First-principles data

Compound & Case & Theory & Remark & BE(Hf 4f7/2) relative to E_vac of the surface prior to adsorption (single-line experimental calibration) [eV] \\
\hline
monoclinic HfO2(-111) hydroxylated to 2.3 bridged and 2.3 terminal OH groups/nm² & surface Hf atom (bonded to 6 O, and to O of the adsorbate; 2.0 Å below the adsorbate-free surface's top heavy atom) beside reacted COS (turned into CHO2S (with OH from the slab, on Hf)), surface coverage 0.76 nm⁻² & PBEsol ΔSCF on r2SCAN+rVV10 geometries & its lab check passed, but had no case like this; its calibration, in a metal, may not carry over; other products may be lower; less sure for a transition metal in a compound & 21.13 \\